Crystal & Symmetry & System & Functional & Remark & Result \\
\hline
ScTaO₄ & Pnc2, No. 30 & holes & HSE06 with spin–orbit coupling & - & Seebeck coefficient S at T = 900 K and doping concentration 1e+18 cm⁻³ 877 uV/K; Seebeck coefficient S at T = 900 K and doping concentration 1e+19 cm⁻³ 679 uV/K; Seebeck coefficient S at T = 900 K and doping concentration 1e+20 cm⁻³ 481 uV/K; Seebeck coefficient S at T = 900 K and doping concentration 1e+21 cm⁻³ 284 uV/K \\
La₂(CN₂)NCl & Cmmm, No. 65 & holes & HSE06 with spin–orbit coupling & - & Seebeck coefficient S at T = 900 K and doping concentration 1e+18 cm⁻³ 688 uV/K; Seebeck coefficient S at T = 900 K and doping concentration 1e+19 cm⁻³ 490 uV/K; Seebeck coefficient S at T = 900 K and doping concentration 1e+20 cm⁻³ 293 uV/K; Seebeck coefficient S at T = 900 K and doping concentration 1e+21 cm⁻³ 98 uV/K \\
Sr2AlSbO6 & Fm-3m & holes & r²SCAN with spin–orbit coupling & - & Seebeck coefficient S at T = 900 K and doping concentration 1e+18 cm⁻³ 831 uV/K; Seebeck coefficient S at T = 900 K and doping concentration 1e+19 cm⁻³ 633 uV/K; Seebeck coefficient S at T = 900 K and doping concentration 1e+20 cm⁻³ 434 uV/K; Seebeck coefficient S at T = 900 K and doping concentration 1e+21 cm⁻³ 238 uV/K \\
Y₂VO₄(PO₄) & I4̄m2, No. 119 & electrons & HSE06 with spin–orbit coupling & - & Seebeck coefficient S at T = 900 K and doping concentration 1e+18 cm⁻³ -710 uV/K; Seebeck coefficient S at T = 900 K and doping concentration 1e+19 cm⁻³ -512 uV/K; Seebeck coefficient S at T = 900 K and doping concentration 1e+20 cm⁻³ -315 uV/K; Seebeck coefficient S at T = 900 K and doping concentration 1e+21 cm⁻³ -133 uV/K \\
bütschliite K₂Ca(CO₃)₂ & - & electrons & r²SCAN with spin–orbit coupling & - & Seebeck coefficient S at T = 900 K and doping concentration 1e+18 cm⁻³ -654 uV/K; Seebeck coefficient S at T = 900 K and doping concentration 1e+19 cm⁻³ -456 uV/K; Seebeck coefficient S at T = 900 K and doping concentration 1e+20 cm⁻³ -268 uV/K; Seebeck coefficient S at T = 900 K and doping concentration 1e+21 cm⁻³ -123 uV/K \\
Na₃Rh(NO₂)₆ & R3̄m, No. 166 & electrons & r²SCAN with spin–orbit coupling & The electrons are so heavy that they may hop rather than move in bands, which the calculation assumes & Seebeck coefficient S at T = 900 K and doping concentration 1e+18 cm⁻³ -836 uV/K; Seebeck coefficient S at T = 900 K and doping concentration 1e+19 cm⁻³ -638 uV/K; Seebeck coefficient S at T = 900 K and doping concentration 1e+20 cm⁻³ -439 uV/K; Seebeck coefficient S at T = 900 K and doping concentration 1e+21 cm⁻³ -238 uV/K \\
Rb2PdI2Br4 & I4/mmm & electrons & r²SCAN with spin–orbit coupling & The undoped crystal's own electrons and holes change the coefficient by 10 μV/K or more up to 10¹⁹ per cm³ at 600 K and up to 10¹⁹ at 900 K, and the second set's often at heavier doping and lower temperature too. Those values hang on the gap, and on giving electrons and holes the same relaxation time. r2SCAN usually makes a gap too narrow. HSE06 gives these bands a gap of 0.85 eV & Seebeck coefficient S at T = 900 K and doping concentration 1e+18 cm⁻³ -249 uV/K; Seebeck coefficient S at T = 900 K and doping concentration 1e+19 cm⁻³ -261 uV/K; Seebeck coefficient S at T = 900 K and doping concentration 1e+20 cm⁻³ -202 uV/K; Seebeck coefficient S at T = 900 K and doping concentration 1e+21 cm⁻³ -53 uV/K \\
BeCN₂ & I4̄m2, No. 119 & holes & HSE06 with spin–orbit coupling & - & Seebeck coefficient S at T = 900 K and doping concentration 1e+18 cm⁻³ 738 uV/K; Seebeck coefficient S at T = 900 K and doping concentration 1e+19 cm⁻³ 540 uV/K; Seebeck coefficient S at T = 900 K and doping concentration 1e+20 cm⁻³ 343 uV/K; Seebeck coefficient S at T = 900 K and doping concentration 1e+21 cm⁻³ 158 uV/K \\
SbO(AsO₄) & P2₁2₁2₁, No. 19 & holes & HSE06 with spin–orbit coupling & The holes are so heavy that they may hop rather than move in bands, which the calculation assumes & Seebeck coefficient S at T = 900 K and doping concentration 1e+18 cm⁻³ 807 uV/K; Seebeck coefficient S at T = 900 K and doping concentration 1e+19 cm⁻³ 608 uV/K; Seebeck coefficient S at T = 900 K and doping concentration 1e+20 cm⁻³ 409 uV/K; Seebeck coefficient S at T = 900 K and doping concentration 1e+21 cm⁻³ 206 uV/K \\
anti-Ruddlesden-Popper Sr₄P₂O & - & holes & r²SCAN with spin–orbit coupling & - & Seebeck coefficient S at T = 900 K and doping concentration 1e+18 cm⁻³ 757 uV/K; Seebeck coefficient S at T = 900 K and doping concentration 1e+19 cm⁻³ 559 uV/K; Seebeck coefficient S at T = 900 K and doping concentration 1e+20 cm⁻³ 362 uV/K; Seebeck coefficient S at T = 900 K and doping concentration 1e+21 cm⁻³ 176 uV/K \\
ThAu2Si2 & I4/mmm & electrons & r²SCAN with spin–orbit coupling & The undoped crystal's own electrons and holes change the coefficient by 10 μV/K or more up to 10²¹ per cm³ at 300 K, up to 10²¹ at 600 K and up to 10²¹ at 900 K, and the second set's often at heavier doping and lower temperature too. Those values, of which some even have their sign reversed, hang on the overlap, and on giving electrons and holes the same relaxation time. r2SCAN can close a real gap & Seebeck coefficient S at T = 900 K and doping concentration 1e+18 cm⁻³ 3 uV/K; Seebeck coefficient S at T = 900 K and doping concentration 1e+19 cm⁻³ 3 uV/K; Seebeck coefficient S at T = 900 K and doping concentration 1e+20 cm⁻³ 3 uV/K; Seebeck coefficient S at T = 900 K and doping concentration 1e+21 cm⁻³ 4 uV/K \\
Zr₂SbP & P6₃/mmc, No. 194 & holes & HSE06 with spin–orbit coupling & - & Seebeck coefficient S at T = 900 K and doping concentration 1e+18 cm⁻³ -22 uV/K; Seebeck coefficient S at T = 900 K and doping concentration 1e+19 cm⁻³ -22 uV/K; Seebeck coefficient S at T = 900 K and doping concentration 1e+20 cm⁻³ -19 uV/K; Seebeck coefficient S at T = 900 K and doping concentration 1e+21 cm⁻³ 15 uV/K \\
YAlWO₆ & P3̄1c, No. 163 & electrons & r²SCAN with spin–orbit coupling & - & Seebeck coefficient S at T = 900 K and doping concentration 1e+18 cm⁻³ -724 uV/K; Seebeck coefficient S at T = 900 K and doping concentration 1e+19 cm⁻³ -526 uV/K; Seebeck coefficient S at T = 900 K and doping concentration 1e+20 cm⁻³ -331 uV/K; Seebeck coefficient S at T = 900 K and doping concentration 1e+21 cm⁻³ -156 uV/K \\
CaH₄P₂O₈ & P1̄, No. 2 & holes & HSE06 with spin–orbit coupling & The holes are so heavy that they may hop rather than move in bands, which the calculation assumes & Seebeck coefficient S at T = 900 K and doping concentration 1e+18 cm⁻³ 845 uV/K; Seebeck coefficient S at T = 900 K and doping concentration 1e+19 cm⁻³ 647 uV/K; Seebeck coefficient S at T = 900 K and doping concentration 1e+20 cm⁻³ 449 uV/K; Seebeck coefficient S at T = 900 K and doping concentration 1e+21 cm⁻³ 250 uV/K \\
Ba₂OTe & P4/nmm, No. 129 & holes & HSE06 with spin–orbit coupling & - & Seebeck coefficient S at T = 900 K and doping concentration 1e+18 cm⁻³ 706 uV/K; Seebeck coefficient S at T = 900 K and doping concentration 1e+19 cm⁻³ 508 uV/K; Seebeck coefficient S at T = 900 K and doping concentration 1e+20 cm⁻³ 312 uV/K; Seebeck coefficient S at T = 900 K and doping concentration 1e+21 cm⁻³ 135 uV/K \\
vacancy-ordered double perovskite Rb₂SnBr₆ & Fm3̄m, No. 225 & holes & HSE06 with spin–orbit coupling & - & Seebeck coefficient S at T = 900 K and doping concentration 1e+18 cm⁻³ 766 uV/K; Seebeck coefficient S at T = 900 K and doping concentration 1e+19 cm⁻³ 568 uV/K; Seebeck coefficient S at T = 900 K and doping concentration 1e+20 cm⁻³ 371 uV/K; Seebeck coefficient S at T = 900 K and doping concentration 1e+21 cm⁻³ 180 uV/K \\
AgZnGaSe₃ & Cm, No. 8 & electrons & HSE06 with spin–orbit coupling & - & Seebeck coefficient S at T = 900 K and doping concentration 1e+18 cm⁻³ -380 uV/K; Seebeck coefficient S at T = 900 K and doping concentration 1e+19 cm⁻³ -195 uV/K; Seebeck coefficient S at T = 900 K and doping concentration 1e+20 cm⁻³ -74 uV/K \\
Al₂GeO & I4̄2d, No. 122 & holes & HSE06 with spin–orbit coupling & - & Seebeck coefficient S at T = 900 K and doping concentration 1e+18 cm⁻³ 11 uV/K; Seebeck coefficient S at T = 900 K and doping concentration 1e+19 cm⁻³ 14 uV/K; Seebeck coefficient S at T = 900 K and doping concentration 1e+20 cm⁻³ 39 uV/K; Seebeck coefficient S at T = 900 K and doping concentration 1e+21 cm⁻³ 73 uV/K \\
CsSn₂Br₅ & I4/mcm, No. 140 & holes & r²SCAN with spin–orbit coupling & - & Seebeck coefficient S at T = 900 K and doping concentration 1e+18 cm⁻³ 789 uV/K; Seebeck coefficient S at T = 900 K and doping concentration 1e+19 cm⁻³ 590 uV/K; Seebeck coefficient S at T = 900 K and doping concentration 1e+20 cm⁻³ 392 uV/K; Seebeck coefficient S at T = 900 K and doping concentration 1e+21 cm⁻³ 189 uV/K \\
MgAl₂Te₂Se₂ & C2, No. 5 & electrons & HSE06 with spin–orbit coupling & - & Seebeck coefficient S at T = 900 K and doping concentration 1e+18 cm⁻³ -515 uV/K; Seebeck coefficient S at T = 900 K and doping concentration 1e+19 cm⁻³ -321 uV/K; Seebeck coefficient S at T = 900 K and doping concentration 1e+20 cm⁻³ -162 uV/K \\
Ba₃ZrTi₂O₉ & P3̄m1, No. 164 & electrons & r²SCAN with spin–orbit coupling & - & Seebeck coefficient S at T = 900 K and doping concentration 1e+18 cm⁻³ -766 uV/K; Seebeck coefficient S at T = 900 K and doping concentration 1e+19 cm⁻³ -567 uV/K; Seebeck coefficient S at T = 900 K and doping concentration 1e+20 cm⁻³ -370 uV/K; Seebeck coefficient S at T = 900 K and doping concentration 1e+21 cm⁻³ -178 uV/K \\
NaCl·2H₂O & P2₁/c, No. 14 & holes & HSE06 with spin–orbit coupling & The holes are so heavy that they may hop rather than move in bands, which the calculation assumes & Seebeck coefficient S at T = 900 K and doping concentration 1e+18 cm⁻³ 890 uV/K; Seebeck coefficient S at T = 900 K and doping concentration 1e+19 cm⁻³ 691 uV/K; Seebeck coefficient S at T = 900 K and doping concentration 1e+20 cm⁻³ 493 uV/K; Seebeck coefficient S at T = 900 K and doping concentration 1e+21 cm⁻³ 295 uV/K \\
AuO & C2/c, No. 15 & holes & HSE06 with spin–orbit coupling & - & Seebeck coefficient S at T = 900 K and doping concentration 1e+18 cm⁻³ 21 uV/K; Seebeck coefficient S at T = 900 K and doping concentration 1e+19 cm⁻³ 26 uV/K; Seebeck coefficient S at T = 900 K and doping concentration 1e+20 cm⁻³ 66 uV/K; Seebeck coefficient S at T = 900 K and doping concentration 1e+21 cm⁻³ 99 uV/K \\
HoCuGe & P6₃/mmc, No. 194 & electrons & hybrid DFT (HSE06) & - & Seebeck coefficient S at T = 900 K and doping concentration 1e+18 cm⁻³ -30 uV/K; Seebeck coefficient S at T = 900 K and doping concentration 1e+19 cm⁻³ -31 uV/K; Seebeck coefficient S at T = 900 K and doping concentration 1e+20 cm⁻³ -31 uV/K; Seebeck coefficient S at T = 900 K and doping concentration 1e+21 cm⁻³ -35 uV/K \\
HP-Bi₂O₃ & P31c, No. 159 & electrons & HSE06 with spin–orbit coupling & - & Seebeck coefficient S at T = 900 K and doping concentration 1e+18 cm⁻³ -519 uV/K; Seebeck coefficient S at T = 900 K and doping concentration 1e+19 cm⁻³ -324 uV/K; Seebeck coefficient S at T = 900 K and doping concentration 1e+20 cm⁻³ -156 uV/K; Seebeck coefficient S at T = 900 K and doping concentration 1e+21 cm⁻³ -84 uV/K \\
SnTe₂S₆ & C2/m, No. 12 & holes & r²SCAN with spin–orbit coupling & The undoped crystal's own electrons and holes change the coefficient by 10 μV/K or more up to 10¹⁸ per cm³ at 600 K and up to 10¹⁹ at 900 K, and the second set's often at heavier doping and lower temperature too. Those values hang on the gap, and on giving electrons and holes the same relaxation time. r2SCAN usually makes a gap too narrow. HSE06 gives these bands a gap of 1.13 eV & Seebeck coefficient S at T = 900 K and doping concentration 1e+18 cm⁻³ 10 uV/K; Seebeck coefficient S at T = 900 K and doping concentration 1e+19 cm⁻³ 518 uV/K; Seebeck coefficient S at T = 900 K and doping concentration 1e+20 cm⁻³ 371 uV/K; Seebeck coefficient S at T = 900 K and doping concentration 1e+21 cm⁻³ 174 uV/K \\
SrAg₂GeSe₄ & I222, No. 23 & electrons & r²SCAN with spin–orbit coupling & The undoped crystal's own electrons and holes change the coefficient by 10 μV/K or more up to 10¹⁹ per cm³ at 600 K and up to 10¹⁹ at 900 K, and the second set's often at heavier doping and lower temperature too. Those values hang on the gap, and on giving electrons and holes the same relaxation time. r2SCAN usually makes a gap too narrow. HSE06 gives these bands a gap of 0.73 eV & Seebeck coefficient S at T = 900 K and doping concentration 1e+18 cm⁻³ -25 uV/K; Seebeck coefficient S at T = 900 K and doping concentration 1e+19 cm⁻³ -168 uV/K; Seebeck coefficient S at T = 900 K and doping concentration 1e+20 cm⁻³ -200 uV/K; Seebeck coefficient S at T = 900 K and doping concentration 1e+21 cm⁻³ -95 uV/K \\
Cs₂SiP₂ & Ibam, No. 72 & electrons & r²SCAN with spin–orbit coupling & - & Seebeck coefficient S at T = 900 K and doping concentration 1e+18 cm⁻³ -745 uV/K; Seebeck coefficient S at T = 900 K and doping concentration 1e+19 cm⁻³ -547 uV/K; Seebeck coefficient S at T = 900 K and doping concentration 1e+20 cm⁻³ -349 uV/K; Seebeck coefficient S at T = 900 K and doping concentration 1e+21 cm⁻³ -157 uV/K \\
As₂P & C2/m, No. 12 & electrons & r²SCAN with spin–orbit coupling & The undoped crystal's own electrons and holes change the coefficient by 10 μV/K or more up to 10¹⁸ per cm³ at 900 K, and the second set's often at heavier doping and lower temperature too. Those values hang on the gap, and on giving electrons and holes the same relaxation time. r2SCAN usually makes a gap too narrow. HSE06 gives these bands a gap of 1.47 eV & Seebeck coefficient S at T = 900 K and doping concentration 1e+18 cm⁻³ -656 uV/K; Seebeck coefficient S at T = 900 K and doping concentration 1e+19 cm⁻³ -474 uV/K; Seebeck coefficient S at T = 900 K and doping concentration 1e+20 cm⁻³ -281 uV/K; Seebeck coefficient S at T = 900 K and doping concentration 1e+21 cm⁻³ -117 uV/K \\
CaAgInF₆ & P4₂nm, No. 102 & holes & r²SCAN with spin–orbit coupling & The holes are so heavy that they may hop rather than move in bands, which the calculation assumes & Seebeck coefficient S at T = 900 K and doping concentration 1e+18 cm⁻³ 828 uV/K; Seebeck coefficient S at T = 900 K and doping concentration 1e+19 cm⁻³ 630 uV/K; Seebeck coefficient S at T = 900 K and doping concentration 1e+20 cm⁻³ 431 uV/K; Seebeck coefficient S at T = 900 K and doping concentration 1e+21 cm⁻³ 228 uV/K \\
HgCdSeS & R3m & holes & HSE06 with spin–orbit coupling & - & Seebeck coefficient S at T = 900 K and doping concentration 1e+18 cm⁻³ 89 uV/K; Seebeck coefficient S at T = 900 K and doping concentration 1e+19 cm⁻³ 421 uV/K; Seebeck coefficient S at T = 900 K and doping concentration 1e+20 cm⁻³ 251 uV/K; Seebeck coefficient S at T = 900 K and doping concentration 1e+21 cm⁻³ 111 uV/K \\
BaMg₅Si₃ & Cmcm, No. 63 & holes & HSE06 with spin–orbit coupling & - & Seebeck coefficient S at T = 900 K and doping concentration 1e+18 cm⁻³ -4 uV/K; Seebeck coefficient S at T = 900 K and doping concentration 1e+19 cm⁻³ 12 uV/K; Seebeck coefficient S at T = 900 K and doping concentration 1e+20 cm⁻³ 123 uV/K; Seebeck coefficient S at T = 900 K and doping concentration 1e+21 cm⁻³ 86 uV/K \\